At the B2GP-PLYP-D3(BJ)//ωB97X-D3(BJ) level, gaseous MnCp(C2H4)(CO)2⁺ (doublet, cation of: dicarbonyl(cyclopentadienyl)(ethylene)manganese) shows an electronic energy of the sextet relative to the doublet of 1.10 eV.